Cl-terminated Si0.5Ge0.5(100)-(2×1) (one Cl per dimer atom), one impact of a neutral 50 eV Ar atom, 0° off-normal, 0 K slab, initial line of flight 1.58 Å from Cl (1.9 Å above z = 0) and 1.82 Å from Si (2.5 Å below), depth z positive into the slab from the outermost host atom | r2SCAN molecular dynamics (remark: one trajectory, not a mean) | E_kin of the slab at 27.4 fs 5.86 eV | E_kin of the slab at 32.1 fs 7.11 eV | E_kin of the slab at 61.1 fs 10.78 eV | E_kin of the slab at 168.6 fs 10.33 eV | E_kin of the slab at 336.6 fs 9.50 eV | E_kin of the slab at 543.6 fs 7.85 eV
W(100) without adsorbates, one impact of a neutral 25 eV He atom, incidence ⊥ surface, two top-layer W atoms 1.21 and 1.58 Å off the incident axis, slab T = 0 K, depth from the top host atom (+ below, − above) | r2SCAN molecular dynamics (remark: one trajectory, not a mean) | E_kin of the slab at 340.9 fs 6.19 eV
clean m-ZrO2(-111), one impact of a neutral 25 eV Ar atom, perpendicular incidence, aimed 0.1 Å off the highest Zr atom, path 1.71 Å from O (at the top) and 0.10 Å from Zr (0.9 Å below the top), substrate at 0 K, depths from the host's highest atom, positive downward, negative above | r2SCAN molecular dynamics (remark: one trajectory, not a mean) | E_kin of the slab at 40.9 fs 15.41 eV | E_kin of the slab at 55.2 fs 11.75 eV | E_kin of the slab at 67.5 fs 9.11 eV | E_kin of the slab at 108.3 fs 5.20 eV | E_kin of the slab at 274.4 fs 6.48 eV
bare Si(111), with adatoms and rest atoms (2×2), one impact of a neutral 50 eV Ar atom, along the normal, straight-in line passing 1.28 Å from Si (z = −1.3 Å) and 1.35 Å from Si (z = −1.8 Å), z from the top, slab at 0 K, depth convention positive below the host's highest atom | r2SCAN molecular dynamics (remark: one trajectory, not a mean) | E_kin of the slab at 23 fs 6.23 eV | E_kin of the slab at 28.8 fs 14.12 eV | E_kin of the slab at 58.7 fs 19.73 eV | E_kin of the slab at 202 fs 7.57 eV | E_kin of the slab at 328 fs 8.21 eV | E_kin of the slab at 496 fs 6.34 eV
Ru(0001) without adsorbates, one impact of a neutral 25 eV H atom, incidence ⊥ surface, top-layer Ru 0.77 Å off the incident axis, another Ru 1.30 Å off it at depth 2.0 Å, slab T = 0 K, depth from the top host atom (+ below, − above) | r2SCAN molecular dynamics (remark: one trajectory, not a mean; leaves out the loss to the electrons, which may be larger) | E_kin of the slab at 13.5 fs 0.98 eV | E_kin of the slab at 59.4 fs 0.30 eV